First-principles data

## GaAs (F-43m) with Zn replacing 3.12% of the Ga atoms (6.9×10²⁰ cm⁻³), periodically repeated neutral dopants, lattice constants fixed at the undoped r2SCAN values, no SOC
LAK on r2SCAN geometries results
remark: the same calculation in HSE06 missed its lab check
increase in the optical absorption threshold energy: 0.379 eV
hole optical effective mass: 0.429 m_e
plasma energy E_p without background dielectric screening: 1.49 eV

## clean Ru(0001), reaction Hf(NMe2)4 → C8H23HfN4* + H* (by C-H scission; Hf(NMe2)4 = tetrakis(dimethylamido)hafnium) at a full inhibitor layer of 2,2,6,6-tetramethyl-3,5-heptanedione (enol) (bound by Hthd → C11H19O2* + ½ H2; 1.9 per nm²), less one molecule per cell,, in-plane cell area 1.57 nm², pressure of the gas 10 Pa
transition-state theory on rev-vdW-DF2//r2SCAN+rVV10 results
remark: not checked against measurements; assumes that the H is carried off; with estimated vibrations
log10 of the net rate per site in s⁻¹ at 150 °C, ignoring competing reactions: 1.4
log10 of the net rate per site in s⁻¹ at 250 °C, ignoring competing reactions: -0.1
log10 of the net rate per site in s⁻¹ at 350 °C, ignoring competing reactions: -1.2

## WSi2 (I4/mmm), Ru migration by the interstitial mechanism
optB86b-vdW on r2SCAN geometries results
remark: not checked against measurements; may not be converged with the cell's size
formation energy of the highest transition state for Ru migration, referenced to bulk Ru: 7.80 eV

## a-Si3N4 slab terminated by NH2 (4.3 nm⁻²) and NH (4.3 nm⁻²), Si2Cl6 adsorbed, in-plane cell area 1.16 nm², pressure of the gas 10 Pa
transition-state theory on rev-vdW-DF2//r2SCAN+rVV10 results
remark: not checked against measurements; includes a surface proton's move; one patch of a glass that a learned potential made; the slab has a lower form
log10(θ) at adsorption-desorption equilibrium for the intact molecule, 250 °C, reactions ignored: -5.1

## H-passivated 4H-SiC(0001) with one H per top-layer Si atom, band of the Si-H stretch of SiH bonded to three C (4 modes per cell) at the reacting site after the step Si-H* + MoO2Cl2 → Si-MoO2Cl* + HCl, 1.0 nm² per periodic cell
r2SCAN+rVV10 results
remark: not checked against measurements; the product may have lower forms
out-of-plane IR intensity per cell: 25 km/mol

## ordered Hf0.5Zr0.5O2 (Pc), complex formed by a F dopant on an O site and a Hf monovacancy, polar orthorhombic phase, Hf and Zr in alternate (001) planes, charge -3, on the O site with 2 Hf at 2.04 to 2.13 Å and 1 Zr at 2.17 Å, atom: O with 2 Zr at 2.04 to 2.16 Å and 1 Hf at 2.06 Å, 2.4 Å from the defect
DFT-r2SCAN results
ground-state Bader charge of O: -1.29 e
change in O Bader charge relative to the perfect crystal: 0.05 e

## B diffusion along the symmetrical [1-10] tilt boundary (Σ = 3, (112) boundary plane) in body-centred cubic Mo
RPBE results
remark: the same calculation in r2SCAN missed its lab check
energy barrier for interstitial boron migration parallel to [1-10]: 1.79 eV
energy barrier for interstitial boron migration parallel to [11-1]: 1.79 eV

## gaseous SeMeBr, name: bromo(methyl)selenium
ωB97X-D3(BJ) results
distance between Se and C: 1.934 Å
distance between Se and Br: 2.302 Å
bond angle ∠(Br–Se–C): 97 degrees

## RuAl(110)/Pca2_1-ZrO2(001)/RuAl(110) heterostructure under short-circuit boundary conditions, 8-cation-layer monodomain film, abrupt interfaces, CsCl-type RuAl electrodes strained to match, cubic fluorite as the polarization reference
TASK on r2SCAN+rVV10 geometries results
remark: the same calculation in r2SCAN+rVV10 missed its lab check; includes any change in the interface's bonding
ΔΦ_B for electrons (P away from electrode − P toward electrode): -0.20 eV

## AlN, complex formed by a Ge dopant on an Al site and a N monovacancy, charge 0, atom: N with 3 Al at 1.88 to 1.89 Å and 1 Ge at 1.97 Å, 2.0 Å from the defect
HSE06 ΔSCF on r2SCAN geometries results
remark: such values missed their lab check
N 1s core-level binding energy shift from the defect-free crystal: -0.11 eV

## MgO, interstitial N atom, q = -1
DFT-r2SCAN results
nearest-neighbor N–O distance: 1.46 Å
N–Mg distance to the 2 nearest Mg neighbors: 1.90 Å
distance from N to each of its 3rd to 4th closest Mg neighbors: 2.05 Å

## InGaZnO4 (amorphous, low density, 5.24 g/cm³), Zn atom (with a share of the trapped electrons; neighbours O at 2.01, 2.02 and 2.03 Å; nearest metal Zn at 2.56 Å; 1.86 Å from the defect) at an O vacancy holding one H (charge -1; as H on metal; the missing O was bonded to 1 In and 2 Zn; nearest metals In at 1.7 Å, Zn at 1.8 Å, Zn at 1.9 Å, Zn at 2.5 Å and Zn at 3.2 Å)
DFT-r2SCAN results
remark: not checked against measurements; a learned potential made the glass; metals trap two of the electrons, and in HSE06 such forms are almost never as stable as charge +1; without the cell's charged background, about 0.2 eV higher per unit of positive charge; with the core hole its sign may differ
initial-state chemical shift of the Zn 1s binding energy from its mean in the defect-free film: 0.80 eV
initial-state Zn 1s core-level shift (CLS) from the same atom's binding energy in the pristine structure: 0.86 eV

## the reaction CH2C(CH)N* → CH2C(C)N* + H* on Si-terminated hexagonal MoSi2(10-11)
RPBE//rev-vdW-DF2 results
remark: the surface itself rearranges; the barrier may be far too high, as the path may not begin at the reactant's lowest pose
forward barrier E_a,fwd, referenced to the adsorbed reactant: 1.00 eV

## the gas-phase dissociative ionization e⁻ + MoO2H2 → Mo(O)H2⁺ + O + 2 e⁻
B2GP-PLYP-D3(BJ)//ωB97X-D3(BJ) results
remark: not checked against measurements
thermodynamic threshold energy at 0 K: 14.97 eV

## pair of neutral Ru and In atoms in vacuum, energies in the center-of-mass system, collision at zero impact parameter, lowest state found
scalar-relativistic CCSD(T) results
remark: not checked against measurements
r_min(E = 1 eV): 2.013 Å
r_min(E = 3 eV): 1.905 Å
r_min(E = 100 eV): 1.201 Å
r_min(E = 300 eV): 0.943 Å

## α-quartz SiO2(0001) with 9.7 Q2 silanols (OH groups) per nm², etch step (*O)2Si(OH)2 + HBr(g) → (*O)2SiBr(OH) + H2O(g) (HBr replacing OH), 1.44 nm² slab cell
transition-state theory on HSE06-D3(BJ)//r2SCAN+rVV10 results
remark: r2SCAN+rVV10 missed its lab check on barriers
lg(r/s⁻¹) per free surface site at 25 °C, starting from the gas at a pressure of 1 Torr: -12.5
lg(r/s⁻¹) per free surface site at 250 °C, starting from the gas at a pressure of 1 Torr: -6.2
lg(r/s⁻¹) per free surface site at 600 °C, starting from the gas at a pressure of 1 Torr: -2.8
log10 k (k in s⁻¹) at 25 °C, starting from the adsorbed state: -6.8
log10 k (k in s⁻¹) at 250 °C, starting from the adsorbed state: 1.1
log10 k (k in s⁻¹) at 600 °C, starting from the adsorbed state: 5.2

## monoclinic P21/c ZrO2 with 9.38% cation-site Ni doping and 4.69% of O sites vacant for charge compensation, stress-free, Zr29Ni3O61 SQS supercell, one configuration
DFT-HSE06 results
remark: not checked against measurements
calculated electronic band gap (counting any defect levels): 4.32 eV

## amorphous In-Zn oxide (In:Zn = 1:3), O atom (neighbours Zn at 2.01 Å (which has 4 O), Zn at 2.03 Å (4 O), In at 2.20 Å (5 O), In at 2.32 Å (6 O); 3.14 Å from the defect) at an O vacancy (charge +1; the missing O was bonded to 4 Zn; nearest metals Zn at 1.9 Å, Zn at 2.1 Å, Zn at 2.3 Å, Zn at 2.4 Å and Zn at 3.4 Å)
DFT-r2SCAN results
remark: not checked against measurements; a learned potential made the glass; the structure isn't a minimum in HSE06; it may ionize in a larger cell; this form is never the stable one in HSE06
Fermi contact coupling A_iso of ¹⁷O: -34.1 MHz
principal value of A(¹⁷O) with the smallest magnitude: -28.7 MHz
principal ¹⁷O hyperfine coupling constant of intermediate magnitude: -28.7 MHz
¹⁷O hyperfine tensor eigenvalue of greatest magnitude: -44.9 MHz

## CO on TiN(100) with mixed N/Ti termination, slab cell with a surface area of 1.07 nm²
r2SCAN+rVV10//rev-vdW-DF2 results
remark: not checked against measurements; the surface itself rearranges; a forced packing, past saturation
average adsorption energy per adsorbate at a coverage of 14.9 nm⁻² (negative if bound): -0.37 eV

## m-HfO2, complex formed by an interstitial F atom and an interstitial H atom, charge +1, spin 1/2, about C1 symmetry, nucleus: O with 1 F at 2.12 Å, 3 Hf at 2.17 to 2.22 Å and 1 O at 2.23 Å, with the most spin
DFT-HSE06 results
Fermi contact hyperfine coupling a_iso of ¹⁷O: -65.7 MHz
oxygen-17 anisotropic hyperfine constant b, defined by A∥ = a + 2b: -115 MHz
electric quadrupole interaction constant eQV_zz/h of O-17: -11.4 MHz
EFG asymmetry parameter η: 0.20
Voronoi spin population of the atom: 0.714 electrons
local s-channel spin population (PAW-sphere projection): 0.013 electrons

## polar orthorhombic HfO2 (space group 29) with cation-site Be at 3.12% and compensating O vacancies on 1.56% of the O sublattice, one Hf31BeO63 quasi-random supercell as a single-domain (111) film, equibiaxial strain of +2%, Voigt axes set with 1 on the long axis and 3 on the polarization vector counted from the fluorite structure
DFT-r2SCAN results
remark: not checked against measurements
33 component of the piezoelectric stress tensor e: -1.74 C m⁻²
31 component of the piezoelectric stress tensor e: -2.90 C m⁻²
32 component of the piezoelectric stress tensor e: -1.72 C m⁻²
15 component of the piezoelectric stress tensor e: -0.35 C m⁻²
24 component of the piezoelectric stress tensor e: 0.55 C m⁻²

## gas-phase oxidative addition Rh(C2H4)2(acac) + NH3 → RhH(C2H4)2(acac)(NH2), acac: acetylacetonate
transition-state theory with Eckart tunneling on PBE0-D3(BJ)//ωB97X-D3(BJ) results
remark: the same calculation in ωB97M-V missed its lab check on rates; may be far slower at low pressure
log10 of the high-pressure-limit rate constant (cm³ molecule⁻¹ s⁻¹) at 100 °C: -35.2
log10 of the high-pressure-limit rate constant (cm³ molecule⁻¹ s⁻¹) at 200 °C: -30.5
log10 of the high-pressure-limit rate constant (cm³ molecule⁻¹ s⁻¹) at 300 °C: -27.4
log10 of the high-pressure-limit rate constant (cm³ molecule⁻¹ s⁻¹) at 400 °C: -25.1

## Si0.5Ge0.5(100)-(2×1), with one Cl on each dimer atom, etch step Cl2(g) → Cl (on the site's neighbour Ge and the site's own Ge) + Cl (on the site's own Ge), with the surface's Ge-Ge parted (the first reaction of Cl2 near the Ge-Si back bond of (*Ge)(*Si)GeCl2; once the site has reacted with 1 Cl2), at a site with one Ge that starts bonded to Cl at 2.18, Cl at 2.27, Si at 2.44 and Ge at 2.52 Å, 1.22 nm² cell
HSE06-D3(BJ)//r2SCAN+rVV10 results
remark: r2SCAN+rVV10 missed its lab check on barriers; another bond may react more easily; includes the strain of a crowded layer; one random arrangement of the alloy
E(TS) − E(adsorbed reactants): 0.69 eV
transition-state energy relative to the separated reactants: 0.49 eV
reverse barrier height: 2.24 eV
overall reaction barrier, taken as the greatest climb from any state to one after it: 0.69 eV

## GaSb, C dopant on a Ga site, chemical potentials referenced to the elemental phases
r2SCAN+rVV10 with HSE06 band edges results
remark: an unsure finite-size correction; a lower state may be missing; not checked against measurements
energy of defect formation with the Fermi level at the gap centre: 4.52 eV
stable charge state q at midgap E_F: 0.00 e

## gaseous CuCl2, name: copper dichloride
PBE0-D3(BJ)//ωB97X-D3(BJ) results
remark: not checked against measurements; the double hybrid and the other functionals disagree
vertical first electron affinity: 3.93 eV
electron affinity (adiabatic): 3.97 eV
anion VDE: 4.11 eV

## ordered Sc0.125Al0.875N (Cm), interstitial Cr atom, atomically ordered alloy, growth limit most favourable to defect formation, chromium chemical potential of 0 eV measured from the element
r2SCAN with HSE06 band edges results
remark: a lower state may be missing; not checked against measurements
E_form at the VBM (q = +1): 2.69 eV
E_form at the VBM (q = 0): 6.88 eV
E_form at the VBM (q = -3): 22.84 eV

## an isolated pair of neutral Cr and Co atoms, lowest electronic state found, relative to the separate atoms
scalar-relativistic r2SCAN results
remark: not checked against measurements
potential energy of interaction with the atoms 0.2 Å apart: 11785.8 eV
potential energy of interaction with the atoms 0.25 Å apart: 7142.1 eV
potential energy of interaction with the atoms 0.3 Å apart: 4581.0 eV
potential energy of interaction with the atoms 0.35 Å apart: 3102.2 eV
potential energy of interaction with the atoms 0.4 Å apart: 2198.4 eV
potential energy of interaction with the atoms 0.45 Å apart: 1570.2 eV

## gas-phase electron-impact dissociative ionization e + BHI → BH⁺ + I + 2e
CCSD(T)//ωB97X-D3(BJ) results
remark: not checked against measurements
thermodynamic threshold energy at 0 K: 12.44 eV

## gaseous (tert-butylimido)tris(ethylmethylamido)tantalum (Ta(NtBu)(NEtMe)3), N atom (bonded to 2 C and Ta; one of 3 alike), free molecule
r2SCAN+rVV10 results
min. N-C bond distance: 1.45 Å
N-C bond length (max): 1.46 Å
internuclear distance of the nitrogen-tantalum bond: 1.99 Å

## amorphous multicomponent oxide with In, Ga and Zn cations in a mole ratio of 5:1:6, Zn atom (bonded to 4 O; 3.21 Å from the defect) at interstitial H (charge +1; as a hydroxyl; nearest metals Zn at 2.2 Å, Zn at 2.3 Å, Zn at 2.4 Å, In at 2.8 Å and In at 2.9 Å)
DFT-r2SCAN results
remark: such values missed their lab check; a learned potential made the glass; the sign means little, as η is near 1
⁶⁷Zn NQCC (C_Q): -22.5 MHz
EFG asymmetry parameter η: 0.90

## [Cu(P2O7)(H2O)4]2- in aqueous media, octahedral, doublet, ligand bound by 2 phosphoryl O; ligand, in any protonation state: pyrophosphate
ωB97M-V/SMD//B3LYP-D4 with no outer waters results
IAO charge on Cu: 1.41 e
Σq_IAO over the P2O7 ligand: -3.46 e
average H2O ligand charge (IAO): 0.01 e
IAO charge on the most positive H: 0.436 e
Cu spin population: 0.76

## gas-phase electron-impact dissociative ionization Ag(NH3) + e⁻ → NH3⁺ + Ag + 2e⁻
B2GP-PLYP-D3(BJ)//ωB97X-D3(BJ) results
remark: not checked against measurements
thermodynamic threshold energy at 0 K: 10.28 eV